* BaMgSe2 (space group Pnma): r²SCAN density 4.44 g/cm³, energy relative to competing phases 17 meV atom⁻¹, cohesive energy of the solid 4.12 eV/atom
* tetragonal Bi$_2$NiRhY$_2$ (space group P$\bar{4}$m2, #115): r²SCAN density 8.95 g/cm³, energy relative to competing phases 9 meV atom⁻¹, cohesive energy of the solid 4.61 eV/atom, density of states at the Fermi level 0.71 per eV per atom
* monoclinic Li$_2$Ca(CO$_3$)$_2$·2H$_2$O (space group P2$_1$/c, #14): r2SCAN+rVV10 density 2.23 g/cm³, energy relative to competing phases 35 meV atom⁻¹, cohesive energy of the solid 4.92 eV/atom
* LaGd5Al6O18 (space group P321): r²SCAN density 7.32 g/cm³, energy relative to competing phases 12 meV atom⁻¹, cohesive energy of the solid 6.80 eV/atom
* cubic SnTe$_2$ (space group Pa$\bar{3}$, #205): r²SCAN density 5.64 g/cm³, energy relative to competing phases 72 meV atom⁻¹, cohesive energy of the solid 2.71 eV/atom, density of states at the Fermi level 0.11 per eV per atom
* Ti2W2Au2C3 (space group P-3m1): r²SCAN density 13.17 g/cm³, cohesive energy of the solid 6.53 eV/atom, density of states at the Fermi level 0.319 per eV per atom
* orthorhombic NiPt$_2$Si$_3$ (space group Pnma, #62): r²SCAN density 10.55 g/cm³, energy relative to competing phases 10 meV atom⁻¹, cohesive energy of the solid 5.62 eV/atom, density of states at the Fermi level 0.23 per eV per atom
* tetragonal AlCuS$_4$Zn$_2$ (space group I$\bar{4}$2m, #121): r²SCAN density 3.83 g/cm³, energy relative to competing phases 1 meV atom⁻¹, cohesive energy of the solid 3.76 eV/atom
* monoclinic Al$_{24}$Ge$_4$O$_{48}$SnTc (space group P2, #3): r²SCAN density 4.06 g/cm³, energy relative to competing phases 27 meV atom⁻¹, cohesive energy of the solid 6.11 eV/atom
* tetragonal Al$_2$Th (space group I4$_1$/amd, #141): r²SCAN density 6.71 g/cm³, cohesive energy of the solid 4.88 eV/atom, density of states at the Fermi level 0.103 per eV per atom [experimental value: Al2Th (P6/mmm): density 6.822 g/cm³ (X-ray density)]
* tetragonal Mn$_3$N (space group I4/mmm, #139): r²SCAN density 6.13 g/cm³, energy relative to competing phases 49 meV atom⁻¹, cohesive energy of the solid 3.95 eV/atom, density of states at the Fermi level 0.39 per eV per atom
* ScTiTaOs4Al (space group P4/mmm): r²SCAN density 14.60 g/cm³, energy relative to competing phases 32 meV atom⁻¹, cohesive energy of the solid 7.21 eV/atom, density of states at the Fermi level 0.44 per eV per atom
* triclinic Ag$_{15}$AsHgMoO$_{16}$S$_2$Te$_4$ (space group P1, #1): r²SCAN density 6.82 g/cm³, cohesive energy of the solid 3.58 eV/atom
* orthorhombic CuO$_3$Si (space group Pmma, #51): r2SCAN+rVV10 density 4.14 g/cm³, energy relative to competing phases 56 meV atom⁻¹, cohesive energy of the solid 5.60 eV/atom
* W3P (space group P4/nmm): r²SCAN density 16.16 g/cm³, cohesive energy of the solid 6.93 eV/atom, density of states at the Fermi level 0.417 per eV per atom
* tetragonal O$_4$Rb$_2$U (space group I4/mmm, #139): r²SCAN density 5.92 g/cm³, cohesive energy of the solid 5.46 eV/atom
* hexagonal ordered Hf$_{0.5}$Ti$_{0.5}$B$_2$ (space group P6/mmm, #191): r²SCAN density 8.11 g/cm³, energy relative to competing phases 12 meV atom⁻¹, cohesive energy of the solid 7.05 eV/atom, density of states at the Fermi level 0.11 per eV per atom
* monoclinic CuLa$_3$Se$_3$Sn (space group Cc, #9): r²SCAN density 6.65 g/cm³, energy relative to competing phases 95 meV atom⁻¹, cohesive energy of the solid 4.95 eV/atom
* rhombohedral Ca$_3$FeLiO$_6$ (space group R$\bar{3}$c, #167): r²SCAN density 3.76 g/cm³, energy relative to competing phases -54 meV atom⁻¹, cohesive energy of the solid 5.25 eV/atom
* triclinic GaSe$_{27}$Ta$_{52}$ (space group P1, #1): r2SCAN+D4 density 11.82 g/cm³, energy relative to competing phases 57 meV atom⁻¹, density of states at the Fermi level 0.59 per eV per atom
* triclinic Al$_3$In$_4$MgN$_{12}$SbSnZn$_2$ (space group P1, #1): r2SCAN+rVV10 density 5.83 g/cm³, energy relative to competing phases 30 meV atom⁻¹
* Hg3CdSe4 (space group Pmn21): r2SCAN+rVV10 density 7.40 g/cm³, energy relative to competing phases 25 meV atom⁻¹, cohesive energy of the solid 2.14 eV/atom
* orthorhombic AlAs$_2$Cs$_2$Li (space group Ibam, #72): r²SCAN density 4.23 g/cm³, energy relative to competing phases -47 meV atom⁻¹, cohesive energy of the solid 2.83 eV/atom
* Fe6Co4AuGa (space group P4/mmm): r²SCAN density 9.50 g/cm³, energy relative to competing phases 67 meV atom⁻¹, cohesive energy of the solid 4.56 eV/atom, density of states at the Fermi level 0.43 per eV per atom